Compound, Symmetry, Case, Functional, Remark, Result
tetragonal CdSnS₂, "P4/mmm, no. 123", -, r²SCAN, -, lowest zone-centre optic mode frequency (negative when imaginary) 37.64 cm⁻¹
tetragonal CaFe₂Al₃, "P4/mmm, no. 123", -, HISS, -, lowest zone-centre optic mode frequency (negative when imaginary) 119.5 cm⁻¹
tetragonal SrHfCuAs₂, "I4̄m2, no. 119", -, PBEsol, -, lowest zone-centre optic mode frequency (negative when imaginary) 68.72 cm⁻¹
rhombohedral CaMgBiCl, "R3̄m, no. 166", -, HSE06+D3, -, lowest zone-centre optic mode frequency (negative when imaginary) 49.30 cm⁻¹
monoclinic SnSi₆C, "Pm, no. 6", -, PBEsol, doubtful, lowest zone-centre optic mode frequency (negative when imaginary) 47.30 cm⁻¹
tetragonal Lu₂N, "I4₁/amd, no. 141", -, r²SCAN, -, lowest zone-centre optic mode frequency (negative when imaginary) 99.50 cm⁻¹
A15 Ta₃Au, -, ε_biax = +1% in the (001) plane, PBEsol, -, lowest zone-centre optic mode frequency (negative when imaginary) 68.53 cm⁻¹
tetragonal GeS₂, "I4̄2d, no. 122", "+2.4% strain along the [110] axis, no transverse cell relaxation", MACE-MPA-0 (machine-learned potential), -, lowest zone-centre optic mode frequency (negative when imaginary) 83.54 cm⁻¹
orthorhombic Hf₃TaC₄, "Cmmm, no. 65", -, PBEsol, -, lowest zone-centre optic mode frequency (negative when imaginary) 123.0 cm⁻¹; electron-phonon coupling parameter 0.358; electron mean free path at 300 K 11.17 nm
Rb2Mg2AsBi, P4mm, -, PBEsol, doubtful, lowest zone-centre optic mode frequency (negative when imaginary) 59.26 cm⁻¹; average electronic part of the relative permittivity 9.542; orientation-averaged phonon thermal conductivity at 300 K 1.897 W m-1 K-1; κph(300 K) perpendicular to the c axis 2.480 W m-1 K-1; c-axis phonon thermal conductivity κph at T = 300 K 0.732 W m-1 K-1; mean κ_lat of the monoisotopic crystal at T = 300 K 1.919 W m-1 K-1
tetragonal Ru₂Ni, "I4/mmm, no. 139", -, PBEsol, -, lowest zone-centre optic mode frequency (negative when imaginary) 178.6 cm⁻¹; phonon contribution to the basal-plane electrical resistivity at 300 K 9.667 μΩ-cm; e-ph resistivity at 300 K (I ∥ c) 16.16 μΩ-cm; electron mean free path at 300 K 5.141 nm
rhombohedral Pb₄CdSTe₄, "R3m, no. 160", under +3.6% shear between [112̄0] and [11̄00], PET-OMat-S (machine-learned potential), -, lowest zone-centre optic mode frequency (negative when imaginary) 18.01 cm⁻¹
hexagonal K₂NaBi, "P6₃/mmc, no. 194", "ε_biax = -3% in the (0001) plane, all other strains zero", HSE06, -, lowest zone-centre optic mode frequency (negative when imaginary) 33.45 cm⁻¹
trigonal Pd₂Sn₃, "P3̄m1, no. 164", -, HSE06, -, lowest zone-centre optic mode frequency (negative when imaginary) 44.80 cm⁻¹
tetragonal Cd₄ZnS₄Te, "I4̄m2, no. 119", -, r²SCAN, -, lowest zone-centre optic mode frequency (negative when imaginary) 29.17 cm⁻¹; orientation-averaged phonon thermal conductivity at 300 K 3.766 W m-1 K-1; κph(300 K) perpendicular to the c axis 4.557 W m-1 K-1; mean κ_lat of the monoisotopic crystal at T = 300 K 3.853 W m-1 K-1
monoclinic Cd₄Hg₂S₃TeSe₂, "Cm, no. 8", ε_biax = -3.6% in the (001) plane, SG4, -, lowest zone-centre optic mode frequency (negative when imaginary) 16.36 cm⁻¹
orthorhombic HfCrPt₄, "Pmmm, no. 47", same cell size and shape as HfMoPt₄, PET-OMat-S (machine-learned potential), -, lowest zone-centre optic mode frequency (negative when imaginary) 55.55 cm⁻¹
tetragonal Al₃PAs₂, "I4̄m2, no. 119", ε_biax = +0.8% in the (110) plane, GFN1-xTB (tight binding), -, lowest zone-centre optic mode frequency (negative when imaginary) 62.28 cm⁻¹
monoclinic Ga₃AlPN₃, "Pm, no. 6", "+1.6% strain along the [100] axis, no transverse cell relaxation", SevenNet-0 (machine-learned potential), -, lowest zone-centre optic mode frequency (negative when imaginary) 92.94 cm⁻¹
hexagonal Ta₃AlC₂, "P6₃/mmc, no. 194", "+1.5% strain along the [11̄00] axis, no transverse cell relaxation", PET-OMAD-S (machine-learned potential), -, lowest zone-centre optic mode frequency (negative when imaginary) 47.06 cm⁻¹
L21 MnFe₂Si, -, "ε_biax = +1.6% in the (110) plane, all other strains zero", PBEsol, -, lowest zone-centre optic mode frequency (negative when imaginary) 230.5 cm⁻¹
tetragonal RbMg₄P₂Bi, "P4/mmm, no. 123", -, PBEsol, -, lowest zone-centre optic mode frequency (negative when imaginary) 23.24 cm⁻¹
PbTe, P63/mmc, +2.4% biaxial strain in the (11-20) plane, GFN1-xTB (tight binding), -, lowest zone-centre optic mode frequency (negative when imaginary) 26.41 cm⁻¹
half-Heusler TiPdGe, -, ε_biax = +1.5% in the (110) plane, PET-OMat-S (machine-learned potential), -, lowest zone-centre optic mode frequency (negative when imaginary) 192.5 cm⁻¹